rev-vdW-DF2 run on Pt2SI2 in I4_1/amd finished: density = 7.39 g/cm^3, decomposition energy ΔE_d (compound minus competing phases) = 60 meV per atom
DFT-r2SCAN run on Zr3SbH in Pm-3m finished: density = 7.41 g/cm^3, decomposition energy ΔE_d (compound minus competing phases) = 85 meV per atom, cohesive energy per atom = 4.95 eV atom⁻¹, density of states at the Fermi level = 0.91 per eV per atom
DFT-PBE run on TbBeSi2 in Cmcm finished: density = 5.65 g/cm^3, decomposition energy ΔE_d (compound minus competing phases) = 80 meV per atom, density of states at the Fermi level = 0.35 per eV per atom
r2SCAN+U run on ZnCo(SeO3)2 in P2_1 finished: density = 4.23 g/cm^3, decomposition energy ΔE_d (compound minus competing phases) = 32 meV per atom
r2SCAN+rVV10 run on Ag2FeSnSe4 in Pmn2_1 finished: density = 5.67 g/cm^3, decomposition energy ΔE_d (compound minus competing phases) = 37 meV per atom, cohesive energy per atom = 3.47 eV atom⁻¹
DFT-HSE06 run on Sm3Fe4ThO12 in R3 finished: density = 7.63 g/cm^3, decomposition energy ΔE_d (compound minus competing phases) = 82 meV per atom
DFT-r2SCAN run on Ti3NiSi8 in Amm2 finished: density = 4.12 g/cm^3, decomposition energy ΔE_d (compound minus competing phases) = 37 meV per atom, cohesive energy per atom = 5.13 eV atom⁻¹, density of states at the Fermi level = 0.24 per eV per atom
r2SCAN+rVV10 run on 2H-molybdenum(IV) sulfide in P6_3/mmc finished: density = 4.90 g/cm^3, decomposition energy ΔE_d (compound minus competing phases) = -259 meV per atom, cohesive energy per atom = 5.04 eV atom⁻¹ [expt.: density 5.05 g/cm³ (molybdenite, calculated from X-ray cell), cohesive energy 5.18 eV per atom]
r2SCAN+rVV10 run on Ba2RhSb2 in Ibam finished: density = 5.95 g/cm^3, decomposition energy ΔE_d (compound minus competing phases) = 162 meV per atom, cohesive energy per atom = 4.06 eV atom⁻¹, density of states at the Fermi level = 0.81 per eV per atom
BEEF-vdW run on LiPdF3 in R3c finished: density = 4.36 g/cm^3
DFT-r2SCAN run on EuAgIn in Imm2 finished: density = 7.93 g/cm^3, decomposition energy ΔE_d (compound minus competing phases) = -1 meV per atom, cohesive energy per atom = 2.96 eV atom⁻¹, density of states at the Fermi level = 0.72 per eV per atom
r2SCAN+rVV10 run on Tb4AsTe3 in I4/mmm finished: density = 8.10 g/cm^3, decomposition energy ΔE_d (compound minus competing phases) = 46 meV per atom, density of states at the Fermi level = 0.39 per eV per atom
DFT-PBE run on TiRh3 in Pm-3m finished: density = 10.39 g/cm^3, decomposition energy ΔE_d (compound minus competing phases) = -110 meV per atom, cohesive energy per atom = 6.24 eV atom⁻¹, density of states at the Fermi level = 0.93 per eV per atom [expt.: density 10.51 g/cm³]
DFT-PBE run on Sr2ScTaO6 in I4/m finished: density = 6.17 g/cm^3, decomposition energy ΔE_d (compound minus competing phases) = -53 meV per atom, cohesive energy per atom = 6.62 eV atom⁻¹
DFT-r2SCAN run on Na5Ag2F8 in Immm finished: density = 3.98 g/cm^3, decomposition energy ΔE_d (compound minus competing phases) = 30 meV per atom, cohesive energy per atom = 3.58 eV atom⁻¹
r2SCAN+U run on Fe3O5(OH) in Cmc2_1 finished: density = 3.93 g/cm^3, decomposition energy ΔE_d (compound minus competing phases) = 204 meV per atom, density of states at the Fermi level = 0.14 per eV per atom